- oxygen vacancy with incorporated fluorine near the interface between amorphous SiO<sub>2</sub> and the amorphous InGaZnO<sub>4</sub> beneath it, z = 1.6 Å into amorphous SiO<sub>2</sub>, with z = 0 at interface 1: HSE (remark: one site in one model; includes a wider rearrangement of the stack; not checked against measurements) energy to release F to an interstitial site 3.8 Å into amorphous SiO<sub>2</sub>, Fermi level at the VBM of amorphous InGaZnO<sub>4</sub> 1.42 eV, energy to release F to an interstitial site 3.8 Å into amorphous SiO<sub>2</sub>, Fermi level at mid-gap of amorphous InGaZnO<sub>4</sub> 2.82 eV, binding energy versus interstitial F 3.8 Å into amorphous SiO<sub>2</sub>, positive if bound, n-type limit with E<sub>F</sub> at the a-InGaZnO<sub>4</sub> CBM 2.82 eV